Simulation summary

| crystal | space group | theory | result |
|---|---|---|---|
| high-pressure uranyl oxide | - | r²SCAN | number of electrons in occupied 6d states per U atom 1.6; occupied U 6d band center relative to the valence band maximum -3.33 eV; number of electrons in occupied 5f states per U atom 2.5; occupied U 5f band center relative to the valence band maximum -1.80 eV; number of electrons in occupied 2p states per O atom 4.4; occupied O 2p band center relative to the valence band maximum -2.23 eV |
| La₄GeSb₂Se | #10 | r²SCAN+rVV10 | avg. Bader vol. (La) 24.2 Å3; avg. Bader vol. (Ge) 38.0 Å3; avg. Bader vol. (Sb) 43.3 Å3; avg. Bader vol. (Se) 35.5 Å3 |